Calculated properties

In6P5As in P3m1 by MACE-MPA-0 (machine-learned potential) (remark: without LO-TO splitting) => highest Γ-point phonon frequency 325 cm⁻¹